Crystal  Space group  Case  Method  Remark  Core-level O 1s binding-energy shift (relative to the same site in the perfect crystal) [eV]  Core-level O 1s binding-energy shift (relative to the mean over O's sites in the perfect crystal) [eV]
InGaZnO4  P2/m  Hf on In's site next to a vacancy of In, Ga and Zn ordered in rows, charge -2, on the In site with 6 O at 2.15 to 2.21 Å and the In site with 6 O at 2.17 to 2.23 Å, atom: O with 1 Zn at 1.92 Å, 1 Hf at 1.97 Å and 1 In at 2.13 Å, 2.0 Å from the defect  PBEsol ΔSCF on r2SCAN geometries  such values missed their lab check  -0.94  -1.17